Computed values

HSE06//r2SCAN+rVV10 run on Si(111) with top-site H termination (one H per top Si atom) and 0.9 Br per nm² substituted for H, surface area of 1.15 nm² per cell (remark: r2SCAN+rVV10 missed its lab check on level shifts) finished: highest occupied level of the slab (relative to vacuum) = -5.36 eV, lowest unoccupied level of the slab (relative to vacuum) = -3.65 eV
r2SCAN+rVV10 run on (111) facet of CaF2, surface area of 1.52 nm² per cell finished: highest occupied level of the slab (relative to vacuum) = -8.50 eV, lowest unoccupied level of the slab (relative to vacuum) = -0.96 eV
r2SCAN+rVV10 run on β-phase Si3N4 (0001) surface functionalized with NH2 at 6.0 groups/nm² and NH at 6.0 groups/nm², etch step (*N)2(*NH)SiCl + HF(g) → (*N)2(*NH)SiF + HCl(g) (HF replacing Cl), simulation cell of 1.50 nm² finished: highest occupied level of the slab (before the step, relative to vacuum) = -4.51 eV, lowest unoccupied level of the slab (before the step, relative to vacuum) = -0.60 eV, change in the cell's outward dipole (at the transition state, from the surface before the step) = -0.67 e Å
r2SCAN+rVV10 run on amorphous Si2N2O with NH2, OH and NH surface densities of 1.7, 3.4 and 3.4 nm⁻², respectively, etch step (*NH)2(*O)Si(OH) + HF(g) + HF(g) → (*NH)(*O)SiF(OH) + *NH2 + HF(g) (HF breaking the Si-N back bond, with a second HF as the proton's relay), reacting Si: initial d(Si-O) = 1.62, 1.66 Å, d(Si-N) = 1.70, 1.73 Å, 1.73 Å bond broken, 1.18 nm² supercell (remark: one patch of a glass that a learned potential made; one site of one small amorphous model; the surface is metastable, as it has a lower form) finished: highest occupied level of the slab (before the step, relative to vacuum) = -5.58 eV, lowest unoccupied level of the slab (before the step, relative to vacuum) = -1.15 eV
r2SCAN+rVV10 run on Si0.5Ge0.5(100)-(2×1), with one H on each dimer atom, after adsorbing 1.6 HCl per nm², surface area of 1.23 nm² per cell (remark: a rebuilt layer, which a real surface needn't reach; one random arrangement of the alloy; this method missed its lab check on level shifts) finished: highest occupied level of the slab (relative to vacuum) = -5.39 eV, lowest unoccupied level of the slab (relative to vacuum) = -3.91 eV
r2SCAN+rVV10 run on SiO2(0001) (α-quartz, 9.7 geminal silanols per nm² as prepared) after adsorption of HF to a coverage of 1.4 per nm², surface area of 1.44 nm² per cell finished: highest occupied level of the slab (relative to vacuum) = -7.96 eV, lowest unoccupied level of the slab (relative to vacuum) = -1.57 eV
HSE06//r2SCAN+rVV10 run on surface-hydroxylated m-HfO2(001) having 7.6 bridging hydroxyls (OH) per nm² and then taking up 7.6 HF/nm², surface area of 1.05 nm² per cell (remark: a rebuilt layer, which a real surface needn't reach) finished: highest occupied level of the slab (relative to vacuum) = -7.54 eV, lowest unoccupied level of the slab (relative to vacuum) = -1.64 eV
HSE06//r2SCAN+rVV10 run on initially bare monoclinic ZrO2(-111), after replacing 6.8 O per nm² by 2 F each, 1.33 nm² cell finished: highest occupied level of the slab (relative to vacuum) = -9.90 eV, lowest unoccupied level of the slab (relative to vacuum) = -4.69 eV
r2SCAN+rVV10 run on clean GaP(001)-2×4 with mixed dimers, reaction InCH3(g) → InCH3* (adsorption of a growth species), in-plane supercell area of 2.36 nm² (remark: a bond of the slab itself opens; its k-points omit Γ, so the gap may be too wide) finished: highest occupied level of the slab (before adsorption, relative to vacuum) = -4.89 eV, lowest unoccupied level of the slab (before adsorption, relative to vacuum) = -3.41 eV, highest occupied level of the slab (with the molecule adsorbed, relative to vacuum) = -4.79 eV, lowest unoccupied level of the slab (with the molecule adsorbed, relative to vacuum) = -3.39 eV
r2SCAN+rVV10 run on amorphous Al2O3 with 7.2×10¹⁴ OH/cm², inhibitor layer of dichlorodimethylsilane (bound by SiMe2Cl2 + H* → SiC2H6Cl* + HCl), in-plane cell area 1.11 nm², areal density of 0.9 molecules/nm² (remark: one patch of a glass that a learned potential made; the slab has a lower form) finished: highest occupied level of the slab (relative to vacuum) = -6.96 eV, lowest unoccupied level of the slab (relative to vacuum) = -2.33 eV
r2SCAN+rVV10 run on HCl-covered Ge(100), 0.8 molecules/nm² adsorbed on the clean p(2×2) buckled-dimer reconstruction, surface area of 1.28 nm² per cell (remark: this method missed its lab check on level shifts) finished: highest occupied level of the slab (relative to vacuum) = -5.28 eV, lowest unoccupied level of the slab (relative to vacuum) = -4.78 eV
r2SCAN+rVV10 run on fluorinated cubic bixbyite Y2O3(111) (bridging F: 3.1 nm⁻²), etch step HCl(g) → Cl (on 3 Y) + H (on 1 O) (HCl splitting its H-Cl bond, starting over Y and O), simulation cell of 1.94 nm² finished: highest occupied level of the slab (before the step, relative to vacuum) = -6.08 eV, lowest unoccupied level of the slab (before the step, relative to vacuum) = -1.84 eV, change in the cell's outward dipole (with the products adsorbed, from the surface before the step) = -0.21 e Å
r2SCAN+rVV10 run on GaN(10-10), with one OH on each top Ga and one H on each top N, etch step *Ga + *OH + HCl(g) + H2O(g) → *Ga-Cl + H2O(g) + H2O(g) (HCl turning OH into H2O, with H2O as the proton's relay), 0.99 nm² cell finished: highest occupied level of the slab (after the step, with any gaseous product gone, relative to vacuum) = -6.80 eV, lowest unoccupied level of the slab (after the step, with any gaseous product gone, relative to vacuum) = -3.91 eV, change in the cell's outward dipole (after the step, with any gaseous product gone, from the surface before the step) = -0.15 e Å
HSE06//r2SCAN+rVV10 run on Cl adsorbed on clean GaAs(110), coverage 17.7 nm⁻², surface area of 1.35 nm² per cell (remark: a rebuilt layer, which a real surface needn't reach; r2SCAN+rVV10 missed its lab check on level shifts) finished: highest occupied level of the slab (relative to vacuum) = -6.74 eV, lowest unoccupied level of the slab (relative to vacuum) = -5.35 eV
r2SCAN+rVV10 run on strained H:Si(001)-2×1 (ε∥ = −3.0%), neutral Sn atom on Si's site, in-plane supercell area of 2.22 nm² (remark: its k-points omit Γ, so the gap may be too wide) finished: highest occupied level of the slab (with Sn in the sixth atomic layer, relative to vacuum) = -4.86 eV, lowest unoccupied level of the slab (with Sn in the sixth atomic layer, relative to vacuum) = -3.75 eV, highest occupied level of the slab (with Sn in the ninth atomic layer, relative to vacuum) = -4.85 eV, lowest unoccupied level of the slab (with Sn in the ninth atomic layer, relative to vacuum) = -3.75 eV
r2SCAN+rVV10 run on initially bare wurtzite ZnO(10-10), after replacing 4.5 O per nm² by S, 1.34 nm² cell finished: highest occupied level of the slab (relative to vacuum) = -5.70 eV, lowest unoccupied level of the slab (relative to vacuum) = -5.25 eV